Computed values

Formula & Space group & System & Functional & Work function φ [eV] \\
\hline
Tb2FeGa8 & P4/mmm & (001) surface, ending in 2 Ga over Fe & r2SCAN & 4.13 \\
orthorhombic AlZn2AuSr & Imm2 & (011) surface plane, outermost layer Sr, subsurface Al & r2SCAN & 2.33 \\
Mg7Zr & I4/mmm & (103) surface, ending in half a plane of Mg over Mg and Mg & r2SCAN & 3.61 \\
cubic PdRuNb6 & Pm-3 & (110) surface plane, outermost layer 2 Nb, subsurface 2 Nb and 2 Nb & r2SCAN & 3.78 \\